Crystal; Space group; Case; Theory; Remark; Result
trigonal NbB2; P-3m1; substitutional Si impurity at the Nb site (SiNb), site fraction 1/18; r2SCAN; -; substitution energy 5.19 eV
orthorhombic RhPd5; Cmmm; (010) surface, 5.8 Å slab; WC; doubtful: it includes the strain energy of another functional's geometry; E_surf 1.86 J m⁻²